Computed values

At the r2SCAN (VASP) level, Be on Ga's site at the coherent twin boundary on (111) in GaP (F-43m) (a rotation twin, charge -1, relative to its site in the bulk on the polar fault's lower-energy side) (remark: not checked against measurements; uncertain by about 0.005 eV from the potential step across the fault) shows a relative defect energy ΔE at a hexagonal (h) site 1.2 Å from the fault mid-plane towards the anion-polar face of 0.032 eV, a segregation energy in a cubic-stacked layer 2.0 Å from the fault centre towards the cation face of 0.015 eV, a relative defect energy ΔE at a cubic (k) site 4.3 Å from the fault mid-plane towards the anion-polar face of 0.002 eV, a segregation energy in a cubic-stacked layer 5.1 Å from the fault centre towards the cation face of 0.001 eV and a relative defect energy ΔE at a cubic (k) site 7.5 Å from the fault mid-plane towards the anion-polar face of 0.003 eV.
At the ωB97X-D3(BJ) level, gaseous MoCl4(OtBu)⁻ (triplet, anion of: (tert-butoxo)tetrachloromolybdenum) shows a shortest Mo–Cl bond length (central atom to ligand) of 2.297 Å, a center-to-ligand d_max(Mo–Cl) of 2.418 Å, an internuclear separation R(Mo–O) of 1.839 Å, a θ_min(Cl–Mo–Cl) of 88 degrees, a largest Cl–Mo–Cl bond angle of 174 degrees and a smallest chlorine–molybdenum–oxygen angle of 90 degrees.
According to r2SCAN+rVV10//rev-vdW-DF2, CHCHCHCHC/NiAl(110) with mixed Al/Ni termination (remark: the same calculation in rev-vdW-DF2 missed its lab check) has an energy of formation from CH4(g) and H2(g) of 6.78 eV.
At the HSE06-D3//r2SCAN+rVV10 level, AlMe3 adsorbed on aminated monoclinic HfO2(001), with 3.8 bridging NH2 and 3.8 bridging OH per nm² (non-dissociative adsorption, θ = 0.95 nm⁻²) (remark: not checked against measurements; counts from the monomer, though the vapour can be largely dimers; the surface is metastable, as it has a lower form) shows an adsorbate binding energy E_b (more negative = stronger binding) of -1.73 eV.
At the r2SCAN+rVV10 level, a C atom (in C3H7Cl2Si; bonded to 2 H and 2 C) of the adsorbed product of the step N-H* + Si(nPr)Cl3 → N-Si(nPr)Cl2* + HCl on NH2- and NH-covered beta-phase Si3N4(0001) (6.0 and 6.0 per nm², respectively) (adsorbate coverage of 0.67 per nm²) (remark: the product may have lower forms) shows a shortest C–H bond length of 1.09 Å, a longest C–H bond length of 1.10 Å, a min. C-C bond distance of 1.52 Å, a d_max(C–C) of 1.53 Å and a perpendicular height above the outermost heavy atom of the adsorbate-free substrate of 2.0 Å.
According to r2SCAN-D4/SMD//B3LYP-D4, the aqueous cleavage of the Si-O bond of Si(OSiH3)(OH)2-OSiH3 (a cluster model of SiO2) by OH⁻ with N(CH3)4⁺ (3 further explicit waters, etchant at 1 mol/L, its parts already together, associative path) (remark: this method missed its lab check) has a Gibbs energy of activation at 25 °C taken as the largest increase from the reactants or any preceding minimum of 57.8 kJ/mol and a log10 of the Eyring rate constant per bond (s⁻¹) at 25 °C and 1 M preassociated etchant of 2.7.
According to HSE06 on r2SCAN geometries, substitutional Pt on the Si site at the 30° Shockley partial dislocation in elemental silicon (Fd-3m) (Burgers vector 1/6⟨112⟩, line along ⟨110⟩, glide plane (111), core structure: glide set, with its core atoms paired along the line, one defect per 15.4 Å of line) (remark: the same calculation in r2SCAN missed its lab check) has a defect–dislocation binding energy for q = 0, positive for attraction of 1.16 eV and a defect–dislocation binding energy for q = -1, positive for attraction of 1.31 eV.
According to r2SCAN+rVV10, the reaction AlMe3 → C3H8Al* + H* (by C-H scission; AlMe3 = trimethylaluminium) at a full inhibitor layer of bis(dimethylamino)dimethylsilane (bound by SiMe2(NMe2)2 → SiC6H17N2* + ½ H2; 1.9 per nm²) on bare Ru(0001) (1.57 nm² cell) (remark: not checked against measurements; other bonds change too; the inhibitors move aside, over an unknown barrier) has a reaction energy with the products still adsorbed, referenced to the separated reactants of -1.66 eV.
According to scalar-relativistic ωB97M-V, a free pair of neutral nickel and tin atoms (classical trajectories on the repulsive branch of the lowest potential curve found, at the stated c.m. energy) (remark: not checked against measurements) has a momentum transfer cross-section σ_mt at a collision energy of 100 eV of 4.34 Å², a momentum transfer cross-section σ_mt at a collision energy of 300 eV of 2.77 Å², a momentum transfer cross-section σ_mt at a collision energy of 1000 eV of 1.49 Å² and a momentum transfer cross-section σ_mt at a collision energy of 3000 eV of 0.799 Å².
At the DD-PBE0 level, H interstitial in amorphous In-Ga-Zn-O (In:Ga:Zn = 3:2:1) (174-atom model no. 7) (remark: a learned potential made the glass; the activation energy is too high, to judge by measurements) shows a long-range migration enthalpy E_m from the ground-state site, q = +1 of 1.42 eV.
According to HSE06 on r2SCAN geometries, a Zn atom (bonded to 4 O; 2.07 Å from the defect) at an O vacancy (charge +2; the missing O was bonded to 1 In, 1 Ga and 2 Zn; nearest metals Zn at 2.1 Å, In at 2.2 Å, Zn at 2.3 Å, Ga at 2.6 Å and Ga at 3.6 Å) in a-InGaZnO4 (cooling rate 3 K/ps) (remark: such values missed their lab check; a learned potential made the glass; includes a lasting rearrangement of the glass) has a ⁶⁷Zn quadrupole coupling constant (C_Q) of -23.3 MHz.
According to r²SCAN, a pair made of a B substitutional on Si and a vacancy on the O sublattice in α-quartz silicon(IV) oxide (charge 0, C1 symmetry, atom: the defect's B, with 3 O as neighbours) has a largest eigenvalue of the on-site force-constant matrix (all other atoms held fixed) of 52.0 eV/Å², a middle eigenvalue of the on-site force-constant matrix with all other atoms held fixed of 50.0 eV/Å² and an on-site IFC (softest axis, other atoms fixed) of 13.4 eV/Å².
According to LAK on r2SCAN geometries, a Ga atom (neighbours O at 1.79, 1.81 and 1.82 Å; nearest metal In at 2.85 Å; 1.85 Å from the defect) with the most spin in its sphere at an O vacancy (charge +1; the missing O was bonded to 1 In and 2 Ga; nearest metals Ga at 1.8 Å, In at 2.3 Å, Ga at 3.0 Å, Zn at 3.1 Å and Ga at 3.4 Å) in amorphous In-Ga-Zn-O (In:Ga:Zn = 1:1:2) (remark: not checked against measurements; a learned potential made the glass; it may ionize in a larger cell; the isotropic part lacks core polarization; this form is never the stable one in HSE06) has a Fermi contact term of the ⁶⁹Ga nucleus of 1116 MHz, a ⁶⁹Ga principal HFCC (smallest in magnitude) of 1063 MHz, a principal ⁶⁹Ga HFCC (middle in magnitude) of 1065 MHz and a ⁶⁹Ga hyperfine tensor eigenvalue of greatest magnitude of 1221 MHz.
At the r²SCAN level, vacancy-assisted Ag migration in wolfram (Im-3m) (substitutional on the W site, paired with V_W) (remark: this method missed its lab check on differences between solutes) shows a Q with thermal equilibrium vacancies of 4.95 eV and an extrinsic diffusion activation energy (fixed vacancy concentration) of 1.34 eV.
At the RPBE level, gallium monoarsenide (F-43m) ([210] tensile deformation with full transverse and shear relaxation) (remark: the same calculation in r2SCAN missed its lab check) shows a tensile σ_ideal (first true-stress peak) of 11.6 GPa.
At the rev-vdW-DF2 with HSE06 band edges level, La on Bi's site in BiSbTe3 (P2/m) (an ordered alloy, with the pure elements as reservoirs) (remark: an unsure finite-size correction; not checked against measurements) shows a formation energy with the Fermi level at midgap of -2.88 eV and a ground-state defect charge for E_F − E_V = E_g/2 of 0.00 e.
At the r2SCAN+rVV10 level, the etch step *RhBr + *Br → RhBr2(g) (the Rh is an adatom, and takes Br from the terrace) on Rh(111) at a terrace loading of 4.0 Br/nm² (0.99 nm² supercell) (remark: not checked against measurements; a higher saddle may lie on the way; another form of the site takes a further ligand with no barrier; r2SCAN+rVV10's magnetism here may be an artefact) shows an E_act of 0.13 eV and an activation energy of the reverse reaction, measured from the adsorbed products of 0.50 eV.
According to rev-vdW-DF2 on r2SCAN+rVV10 geometries, the reaction Hf-O + H2O → Hf-OH + H-O of one molecule with one Hf-O bond in HfSiO4 (amorphous) (for a single site chosen for its low-energy transition state, bond length 2.01 Å, the Hf under attack bound to 6 O and the departing O to 1 Si and 1 Hf at 103° to that bond) (remark: the same calculation in r2SCAN+rVV10 missed its lab check on reaction energies; a learned potential made the glass; other bonds change too; the search is unsure in glasses with a metal; the attacked bond doesn't fully break) has an E(product) − E(empty glass) − E(free molecule) of -1.30 eV.
At the HSE06-D3(BJ)//r2SCAN+rVV10 level, the reaction O-H* + O-SiH2(NEt2)* → (O)2SiH2* + HNEt2 (later ligand exchange; following O-H* + SiH2(NEt2)2 → O-SiH2(NEt2)* + HNEt2; the grafted Si is bonded to one O of the surface) on hydroxylated α-Al2O3(0001), with 15.3 bridging OH per nm² (1.37 nm² cell) (remark: not checked against measurements) shows a reaction energy including product desorption, at the best site found of 0.52 eV and an energy of reaction to the adsorbed products (desorption not included) of 0.49 eV.
According to transition-state theory on optB88-vdW//r2SCAN+rVV10, Mo(CO)6 adsorbed on a full inhibitor layer of aniline (bound by aniline → C6H6N* + ½ H2; 2.6 per nm²), less one molecule per cell, on clean Mo(110) (surface cell area 1.54 nm²) (remark: not checked against measurements; with estimated vibrations) has a log10 of the rate constant for non-dissociative desorption in s⁻¹ at 150 °C of 11.3.
According to scalar-relativistic LDA, an isolated pair of neutral Se and Re atoms (lowest electronic state found, head-on collision, by centre-of-mass energy) (remark: not checked against measurements) has a distance of closest approach at 1000 eV of 0.675 Å and a distance of closest approach at 3000 eV of 0.500 Å.
At the DD-RSH-CAM level, a Si substitutional on O in rhombohedral yttrium oxide fluoride (R-3m) (remark: this charge state isn't settled) shows a d_NN(Si–O) at q = +6 of 1.60 Å, an off-center displacement of Si (charge state +6) of 2.41 Å, a d_NN(Si–O) at q = +5 of 1.61 Å, an off-center displacement of Si (charge state +5) of 2.36 Å, a d_NN(Si–O) at q = +2 of 1.75 Å and an off-center displacement of Si (charge state +2) of 1.73 Å.
At the PBE0-D3(BJ) level, the gas-phase reaction SiCl3(NMe2) → SiCl3 + NMe2 (remark: not checked against measurements) shows a bond dissociation enthalpy (BDE) at 298 K of 384.5 kJ/mol and a reaction entropy at 298 K and 1 bar of 187 J/(mol K).
At the r²SCAN level, the Al adatom on Al/Cu-terminated D513 Cu2Al3(11-20) (ideal cut) (remark: not checked against measurements; this ideal face wouldn't be stable in equilibrium) shows an E_form^eff (T = 300 °C, vs. bulk crystal at exact stoichiometry) of -0.05 eV.
At the HSE06 ΔSCF on r2SCAN+rVV10 geometries level, a surface Ti atom (bonded to 5 O, and to Cl of the adsorbate; 1.6 Å below the adsorbate-free surface's top heavy atom) beside the adsorbed product of the step O-H* + TiCl4 → O-TiCl3* + HCl on hydroxylated anatase TiO2(001) surface (4.7 terminal OH/nm²) (adsorbate coverage of 0.78 per nm²) (remark: its lab check passed, but had no case like this; the real surface's full reconstruction is left out; the product may have lower forms; less sure for a transition metal in a compound) shows a Ti 2p3/2 binding energy shift relative to the substrate peak of -0.11 eV.
According to r²SCAN, the 3C polytype of SiC (F-43m) in which tellurium substitutes for 1.56% of the carbon atoms (7.6×10²⁰ dopants per cm³) (periodically repeated neutral dopants, lattice constants fixed at the undoped r2SCAN values, no SOC) (remark: the same calculation in HSE06 missed its lab check) has a calculated host band gap change from the same number of free electrons alone (jellium countercharge, no dopant atoms) of -0.013 eV, an optical mass of the pristine host at the same free-electron density with compensating jellium of 0.371 m0 and an unscreened plasma frequency of the undoped host with the same number of electrons in a jellium background of 2.37 eV.
At the r2SCAN+rVV10 level, the reaction [C4H6O2]H* + RuO4 → [C4H6O2]ORuO2(OH)* at a full inhibitor layer of butanoic acid (bound by nPrCOOH → C4H7O2* + ½ H2; 6.1 per nm²) on clean Cu(111) (surface cell area 1.48 nm²) (remark: not checked against measurements; an unconfirmed saddle) shows an E_TS − E(separated reactants) of 0.60 eV.
According to PBEsol on HSE06 geometries, a vacancy of Si next to interstitial F in 4H-SiC (P63mc) (4H polytype, charge -2, spin 1/2, on the quasi-cubic site of Si, about Cs symmetry, nucleus: Si with 4 C at 1.83 to 1.90 Å, 1.83 Å from the atom with the most spin) has a spin-up minus spin-down electron count in the atom's Voronoi cell of 0.019 electrons.
At the HSE06 ΔSCF on HSE06+D3(BJ) geometries level, an O atom (bonded to 2 Hf at 1.93 to 1.99 Å with an angle of 109°; 0.0 Å from the defect's centre; 1.5 Å into the amorphous HfO2 from the interface) at an O dangling bond (backed by two Hf) (charge -1; 1.5 Å into the amorphous HfO2 from the interface) in a stack of non-crystalline HfO2 on top of a single WSe2 monolayer (remark: atoms' shifts narrowly missed their lab check; one small model of the interface) shows an O 1s CLS vs. the same atom with the defect absent of -2.63 eV.
At the ωB97M-V//ωB97X-D3(BJ) level, the gas-phase dissociative ionization e⁻ + SiMe2(tBu) → SiMe2 + tBu⁺ + 2 e⁻ (remark: not checked against measurements; unsure, as CCSD(T) disagrees) shows an E_th (thermochemical, 0 K) of 8.76 eV.
According to ωB97X-D3(BJ), gaseous CH2FCH=CH2⁻ (doublet, in loosely held pieces, anion of: 3-fluoropropene) (remark: the ion is at best metastable) has a charge on the F atom from Hirshfeld population analysis (HPA) of -0.72 e and a Hirshfeld N_α − N_β for the F atom of 0.00.
According to HSE, interstitial B in wurtzite GaN (P63mc) (in the lowest form on its migration path) (remark: a rival form or path lies close; not checked against measurements) has an Ω_rel for q = +3 with E_F at the valence-band maximum of 13.1 Å^3 and a relaxation volume for q = +3, E_F at the CBM of 31.4 Å^3.